We ran DFT-HSE06 on Hg2SiTe4 [I-4] and found that its calculated Eg (direct) is 1.26 eV.
We ran DFT-HSE06 on AlSb [Cm] and found that its calculated Eg (direct) is 1.39 eV. Experiment gives AlSb (F-43m) a smallest direct gap of 2.22 eV (300 K, optical).
When Ru2BaO6 [P-31m] is calculated with DFT-HSE06, the calculated Eg (direct) is 2.28 eV and the calculated energy gap including spin-orbit interaction is 2.24 eV.
We ran DFT-HSE06 on Ga8Ge2As8H9Cl8F [P3m1] and found that its calculated Eg (direct) is 1.24 eV and its calculated energy gap including spin-orbit interaction is 1.13 eV.
We ran DFT-HSE06 on Au3SbS3 [R3c] and found that its calculated Eg (direct) is 2.32 eV.
We ran DFT-HSE06 on SrB2C8 [C2/c] and found that its calculated Eg (direct) is 0.81 eV, its density ρ is 2.50 g/cm³ and its energy above the lowest-energy combination of other phases is 13 meV/atom.
We ran r²SCAN+U on Ga2O3 [Immm] and found that its calculated Eg (direct) is 3.16 eV. As measured, Ga2O3 (β, C2/m) has a smallest direct gap of 4.9 eV (ARPES).
When Be5CdTe6 [P31m] is calculated with DFT-HSE06, the calculated Eg (direct) is 3.12 eV and the density ρ is 5.29 g/cm³.
When Zn2MgN2 [P-3m1] is calculated with DFT-HSE06, the calculated Eg (direct) is 1.46 eV, the density ρ is 5.57 g/cm³ and the energy above the lowest-energy combination of other phases is 76 meV/atom.
When TaScCa2O6 [P-1] is calculated with DFT-r2SCAN, the calculated Eg (direct) is 3.04 eV.
We ran HSE06+D3 on InRbBr2 [Pnma] and found that its calculated Eg (direct) is 1.50 eV, its calculated energy gap including spin-orbit interaction is 1.48 eV, its density ρ is 4.17 g/cm³ and its energy above the lowest-energy combination of other phases is 40 meV/atom.
We ran DFT-HSE06 on Cu2SrS2 [P-3m1] and found that its calculated Eg (direct) is 2.17 eV, its density ρ is 4.90 g/cm³ and its energy above the lowest-energy combination of other phases is 13 meV/atom.
We ran DFT-HSE06 on ZrSb4O8 [P-4b2] and found that its calculated Eg (direct) is 3.80 eV.
We ran DFT-r2SCAN on AlLu3CaSiO9 [P21/c] and found that its calculated Eg (direct) is 4.78 eV.
When RhAc3O7 [Cmcm] is calculated with DFT-HSE06, the calculated Eg (direct) is 1.29 eV and the calculated energy gap including spin-orbit interaction is 1.11 eV.
We ran DFT-r2SCAN on SbBO3 [R-3c] and found that its calculated Eg (direct) is 2.86 eV.